DFT results

At the r2SCAN level, the recoil ejection of F from the surface of initially bare TiN(100), with N replaced by 3 F at 2.8 per nm² (F sitting 2.13 Å below the top atom, 4-fold coordinated to substrate Ti, kicked straight out along the normal, lateral cell area 0.71 nm², 0 K) shows a mean length of its F-Ti bonds to the surface (before the kick) of 2.24 Å, a Bader charge of the kicked F (before the kick) of -0.82 e and a mean Bader charge of the Ti bonded to it (before the kick) of 1.78 e.